monoclinic HfO$_2$, copper interstitial complexed with a calcium atom occupying a hafnium lattice site, charge +2, spin 1/2, about C1 symmetry, nucleus: Hf with 7 O at 2.04 to 2.23 Å, 2.1 Å from the atom with the most spin by r2SCAN on HSE06 geometries (remark: the isotropic part lacks core polarization) => Hf-177 isotropic HFCC -14.4 MHz, ¹⁷⁷Hf dipolar HFC A$_{dip}$ (A∥ = A$_{iso}$ + 2A_dip) -0.51 MHz